CuV₂F₁₂ (copper vanadium fluoride) (P1̄, triclinic) | r2SCAN+rVV10 | C44: 15.8 GPa | C55: 18.2 GPa | C66: 15.4 GPa | C14: -1.1 GPa | C15: -1.0 GPa | C16: 1.8 GPa
LaBi₂O₄Se (P4/mmm, tetragonal) | r²SCAN | C11: 143 GPa | C12: 74.0 GPa | C13: 20.1 GPa | C33: 71.2 GPa | C44: 11.7 GPa | C66: 64.3 GPa